First-principles data

Task: estimate the dielectric-dependent r2SCAN hybrid on r2SCAN geometries result for the 60° perfect dislocation in carbon (Fd-3m, #227) (Burgers vector 1/2⟨110⟩, line along ⟨110⟩, glide plane (111), core structure: glide set, with a 5/7 ring and its core atoms paired along the line, dipole array with cores 12 Å apart) (remark: the same calculation in HSE06 missed its lab check).
Answer: energy of the highest occupied state above the bulk valence band maximum, for a bulk band gap of 5.59 eV 0.05 eV and LUMO energy above the bulk valence-band edge, with a bulk bandgap of 5.59 eV 4.59 eV

Q: What does r²SCAN give for the Frank partial at the edge of a vacancy-type faulted loop in gallium arsenide (F-43m, #216) (Burgers vector 1/3⟨111⟩, line along ⟨110⟩, fault plane (111), core structure: 5/7 ring, with every atom fourfold, dipole array with cores 17 Å apart) (remark: the same calculation in HSE06 missed its lab check; the cell has little or no gap, so it may not be converged; bands overlap or are partly filled)?
A: The HOMO position above bulk E_v, both cores considered, bulk bandgap 0.96 eV is 0.48 eV and the lowest unoccupied level relative to the bulk VBM (over both cores, bulk band gap 0.96 eV) is 0.46 eV.